DFT results

formula, space group, functional, result
Sr3FeTiO7, I4mm, HSE, highest Fe on-site moment magnitude within atom-centered spheres 3.52 Bohr magnetons
SrTi11O20, P-1, HSE, highest Ti on-site moment magnitude within atom-centered spheres 0.64 Bohr magnetons